Task: estimate the r2SCAN+rVV10 result for Ag2PbSeS (space group I4cm, no. 108).
Answer: density of states effective mass for electrons 0.35 mₑ, effective density of states for electrons at T = 300 K 5.2e+18 cm^-3, energy difference between the first and second conduction bands 0.38 eV, mh* 0.36 mₑ, valence-band density-of-states effective mass 0.89 mₑ and effective density of states in the valence band at 300 K 2.1e+19 cm^-3